At the DD-RSH-CAM level, a Ti-on-Ga substitution in Ga7AlAs8 (F-43m) (ordered alloy, 24g Wyckoff site, 4-fold As coordination, average bond length 2.46 Å) (remark: this method missed its lab check on levels) shows a zero phonon line (hole capture at charge -1) of 1.24 eV, a relaxation energy (hole capture at charge -1) of 0.11 eV, a mean phonon energy (hole capture at charge -1) of 29 meV, a lower bound on the Huang Rhys factor (hole capture at charge -1) of 3.7, a classical barrier to nonradiative capture (hole capture at charge -1) of 3.04 eV and an emission peak if radiative (hole capture at charge -1) of 1.14 eV.